When Pb substituting for P (site 1 of 2) in BaGe7P12 in R-3 (1 in 24) is calculated with hybrid DFT (HSE06) (remark: doubtful: it includes the strain energy of another functional's geometry), the substitution energy is 1.69 eV.